We ran PBEsol+SOC on the cobalt nickel tin silicide CoNiSnSi (space group P4mm) (under biaxial strain of -1% in the (001) plane) (remark: doubtful) and found that its density of states within about 0.2 eV of the Fermi level is 0.530 states/eV per atom.

We ran PBE on MoSiC₂ (space group P4̄m2) (under biaxial strain of +1% in the (001) plane) and found that its density of states within about 0.2 eV of the Fermi level is 0.697 states/eV per atom, its mean Fermi velocity is 3.744 10⁵ m/s, its energy relative to the unstrained cell is 1.899 meV/atom and its mean in-plane stress, positive in tension is 2.591 GPa.